Computed values

VZn15 (P-6m2) by r2SCAN → C11 135 GPa, C12 73.2 GPa, C13 69.4 GPa, C33 166 GPa, C44 35.8 GPa
cubic Al4In3Sr11 (Fm-3m) by r2SCAN → C11 43.0 GPa, C12 17.5 GPa, C44 18.7 GPa
orthorhombic Ru2CaSiC (Cmcm) by r2SCAN → C11 192 GPa, C12 133 GPa, C13 131 GPa, C22 339 GPa, C23 107 GPa, C33 269 GPa
FeRh5Ir2 (I4/mmm) by r2SCAN → C11 449 GPa, C12 210 GPa, C13 195 GPa, C33 415 GPa, C44 191 GPa, C66 202 GPa
La6YAl2 (C2/m) by r2SCAN → C46 1.4 GPa
Y2As (Pnma) by r2SCAN+rVV10 → C44 45.9 GPa, C55 43.3 GPa, C66 53.4 GPa
Pd6B (C2/c) by r2SCAN → C44 38.7 GPa, C55 40.3 GPa, C66 42.9 GPa, C15 -11.0 GPa, C25 12.6 GPa, C35 1.3 GPa
TeO2 (C2) by r2SCAN → C46 3.5 GPa